First-principles data

## hexagonal In4AuPdLa12 (#189)
GGA-PBEsol results
remark: doubtful: the cell and its end members may not have kept one structure
mixing energy relative to La6PdIn2 and La6AuIn2 in the P-62m structure: -0.703 meV per atom